Simulation summary

Formula	System	Theory	Remark	ΔE$_{ads}$, reactive, from the gas phase (exothermic < 0) [eV]
SO$_2$ on the 2×1 Si(100) surface, each dimer half OH- and half H-terminated, with the OH ends all on one side of the row	coverage 0.85 per nm², reacted: 2 of its O on 1 Si, inserted into a surface bond, and in the surface 1 Si-Si bond opened	RPBE-D3//r²SCAN+rVV10	not checked against measurements; other products may be lower	-1.23